Computed values

| crystal | case | method | remark | result |
|---|---|---|---|---|
| β-Si3N4(0001) with 6.0 OH and 6.0 NH per nm², carrying the product of Mo(cht)(CO)3 → Mo(cht)(CO)2* + CO | reaction Mo(cht)(CO)2* + H2 → Mo(cht)(CO)2(H2) (which leaves the surface), 1.50 nm² cell, gas at 10 Pa | transition-state theory on HSE06-D3(BJ)//r2SCAN+rVV10 | not checked against measurements; the precursor's own reaction is doubtful; the slab has a lower form | lg(r_net / s⁻¹) per site, competing pathways excluded, T = 150 °C -3.8; lg(r_net / s⁻¹) per site, competing pathways excluded, T = 250 °C -2.4; lg(r_net / s⁻¹) per site, competing pathways excluded, T = 350 °C -1.4; lg(r_net / s⁻¹) per site, competing pathways excluded, T = 450 °C -0.6 |
| wurtzite-structure (B4) CoO(0001) with 5.7 bridging OH per nm², standing in for the native oxide of cobalt | reaction C3H9Si* + H2 → C3H10Si + H* at a full inhibitor layer of (dimethylamino)trimethylsilane (bound by SiMe3(NMe2) + H* → SiC3H9* + C2H7N; 2.8 per nm²), 1.40 nm² cell | HSE06-D3(BJ)//r2SCAN+rVV10 | r2SCAN+rVV10 missed its lab check on layers' densities and losses | energy of the transition state with respect to the separated reactants 1.40 eV; largest on-path barrier, referenced to a local minimum along the path 1.36 eV; E(adsorbed products) − E(separated reactants) 0.94 eV; overall reaction energy, separated reactants to separated products 1.77 eV; gaseous product desorption energy 0.83 eV |